DFT results

An O atom (bonded to 2 In and 2 Zn; 3.42 Å from the defect) at an O vacancy holding two H (charge 0; as two H on metals; the missing O was bonded to 2 In and 1 Zn; nearest metals Zn at 1.9 Å, In at 2.2 Å, In at 2.4 Å, Zn at 3.2 Å and In at 3.4 Å) in amorphous In-Zn mixed oxide with a molar In-to-Zn ratio of 5:1 was studied in HSE06 on r²SCAN geometries (remark: such values missed their lab check; a learned potential made the glass; the structure isn't a minimum in HSE06), where its ¹⁷O quadrupole coupling C_Q (eQV_zz/h) equals 3.71 MHz.
a V_O–H complex near the m-HfO₂(001)/a-SiO₂ interface (located in the monoclinic-phase HfO₂, 0.7 Å off interface #1) was studied in HISS (remark: one site in one model; a metastable level in HSE06; includes a wider rearrangement of the stack; its rebonding leaves an atom further out short of a bond; the same calculation in HSE06 missed its lab check), where its ε(+1/0) − E_VBM (monoclinic HfO₂) equals 5.66 eV and its ε(0/-1) − E_VBM (monoclinic HfO₂) equals 5.34 eV.
Within r²SCAN + one-dimensional multiphonon theory with HSE06 coupling, the complex formed by F replacing O and an interstitial H atom (F_O–Hᵢ) in alpha-Al₂O₃ (total spin moment of 1 μB in the -1 charge state and 0 μB in the -2 charge state, with a metastable structure in the -1 charge state) (remark: one charge is never the lowest (negative U); it has rearranged away from the named sites; such values missed their lab check badly, and real capture can be far faster) is found to have a direct non-radiative multiphonon capture cross-section for electrons at 300 K, defect initially in charge state -1 of 2.6e-19 cm².
near-interfacial nitrogen vacancy in the Al₂O₃/Al₀.₂₅Ga₀.₇₅N(0001) system (depth 0.9 Å in Al₀.₂₅Ga₀.₇₅N, interface 2 = N-polar (0001̄) Al₀.₂₅Ga₀.₇₅N meeting Al₂O₃, 1 Al + 3 Ga nearest neighbours) was studied in HSE (remark: one site in one model; a metastable level; the defect moves or rebonds away from this site; includes a wider rearrangement of the stack; not converged with the cell's size; this method missed its lab check; includes rebonding), where its vertical charge transition level above the Al₀.₂₅Ga₀.₇₅N VBM (charge +2 → +3) equals 0.00 eV, its Franck-Condon relaxation energy in charge state +3 after the vertical transition from +2 equals 1.50 eV and its mass-weighted displacement ΔQ between charge states +3 and +2 equals 19.5 amu^½ Å.